Simulation summary

crystal & symmetry & system & theory & remark & top optical phonon [cm⁻¹] \\
\hline
CsMg4PAs2 & P4/mmm & at 1.5 GPa & HSE06 hybrid DFT & without LO-TO splitting & 332 \\
intermetallic HfNbRuCu & Pmmm & - & MACE-MPA-0 (machine-learned potential) & without LO-TO splitting & 159 \\
K$_{3}$F$_{2}$Br & Immm & under uniaxial strain of +3% in the [100] direction & r2SCAN meta-GGA & without LO-TO splitting & 234 \\
tin carbide (SnC) & P4$_{2}$/mnm & - & DFT (PBEsol) & without LO-TO splitting & 685 \\